DFT results

La₄Pd₃Rh [P1̄] by r2SCAN+SOC => computed band-gap energy 0.0 eV
Zr2Ta2C3 [C2/m], at 4.5 GPa by r²SCAN => lattice constant a 10.90 Å, unit-cell parameter b 3.238 Å, unit-cell parameter c 5.490 Å, mass per unit volume 10.27 g/cc, mean nearest-neighbor separation 2.192 Å, shortest Zr–neighbor distance in the first coordination shell 2.287 Å
Ag₂Tl [Cmcm] by HSE06 => computed band-gap energy 0.0 eV
Cd₃HgTe₄ [Pmm2] by AM05 (remark: doubtful: it includes the strain energy of another functional's geometry) => formation energy -0.4 eV atom⁻¹
Pd₄Ag₅ [C2/m], biaxial ε_∥ = +1.5%, (001) plane by MS0 => DOS within ~0.2 eV of E_F 0.407 states/eV per atom
Ru₂Co₄Ag [R3m] by MACE-MPA-0 (machine-learned potential) => elastic stiffness coefficient c44 64.98 GPa, Poisson's ratio (Hill) 0.301, v_L (polycrystal) 5.566 km/s, shear sound speed (polycrystalline) 2.971 km/s, Debye characteristic temperature from elastic data 421.0 K
Hg7In [Fm-3m] by LAK => DOS within ~0.2 eV of E_F 0.177 states/eV per atom
BaInO₃ [Pm3̄m] by PBEsol => DOS within ~0.2 eV of E_F 0.917 states/eV per atom, isotropic shear modulus μ (Hill approximation) 54.13 GPa, Hill Young's modulus E_H 140.2 GPa, elastic stiffness coefficient c11 214.6 GPa, elastic stiffness coefficient c12 63.77 GPa, elastic stiffness coefficient c44 43.26 GPa
MoCu₂B₄ [Immm] by PBEsol => formation energy 0.0 eV atom⁻¹
TlVF8 [Amm2], -1% uniaxial strain along [001] by BEEF-vdW => conduction-band effective mass 0.57 mₑ
LiAgAl₂Sn₂Se₈ [Imm2], +1% axial strain in the [001] direction by r2SCAN+rVV10 => volume 23 Å^3/atom
Pb₄Sn₂Se₅Te [P3m1] by vdW-DF3-opt2 (remark: doubtful: the gap is so narrow that the bands may be crossed or inverted) => computed band-gap energy 0.1 eV